crystal; system; method; remark; energetically favoured charge state with EF at the top of the GaAs valence band [e]; q(EF = E_CBM), GaAs [e]
Ga substituting for As near the interface of Al2O3 with As-terminated GaAs(001); 1.5 Å into the GaAs from interface 2, the lower As-terminated (001) face of GaAs against Al2O3, at a site bonded to 1 Al + 1 As + 2 Ga; hybrid DFT (HSE06); "one site in one model; shallow levels aren't counted; includes a wider rearrangement of the stack"; 2; -2
As dangling bond (backed by three Ga) with added OH near the interface of HfO2 on GaAs(110); 1.1 Å inside GaAs from its lower (110) interface with HfO2 (interface 2); hybrid DFT (HSE06); "one site in one model; shallow levels aren't counted; a lower structure may be missing; the passivant doesn't stay bonded at the defect; the defect moves or rebonds away from this site; its depth differs with its charge"; -1; -2